First-principles data

Formula; Space group; System; Functional; Remark; Result
Co3Pd; P4/mmm; -; LDA; -; computed VBM–CBM gap 0.00 eV
In2GaP3; P3m1; -; r2SCAN; -; cell volume per atom 23.9 Å³/atom
Ca2SiCO6; R32; +2.4% biaxial strain in the (0001) plane; r²SCAN+D3(BJ); -; computed minimum direct band gap 4.349 eV
ordered Al1.5Ga0.5O3; R3; at 12 GPa; PBEsol; -; εs 10.2
Mn7Co; Im-3m; -; PBE; doubtful; "electronic density of states near the Fermi level (within about 0.2 eV) 1.507 states/eV per atom; degree of spin polarisation around EF 83.51 %; largest local magnetic moment (spin contribution) 2.508 μB"
ordered AlAs0.2Sb0.8; R3m; +2% biaxial strain in the (0001) plane; PBEsol; -; strain perpendicular to the (0001) plane -1.104 %
Fe2CoNi5; P4/mmm; -; EAM (force field); -; "GH 67.31 GPa; Young's modulus E in the Hill approximation 177.1 GPa; elastic stiffness coefficient c11 285.4 GPa; elastic stiffness coefficient c12 56.39 GPa; elastic stiffness coefficient c13 139.0 GPa; elastic stiffness coefficient c33 199.3 GPa"
KLaTi2O6; P4/mmm; -; PBEsol; -; "lowest optical phonon frequency at Γ (imaginary shown as negative) 20.97 cm-1; mean clamped-ion dielectric constant 6.431; mean long-wavelength refractive index 2.536; birefringence Δn (ne − no) 0.006"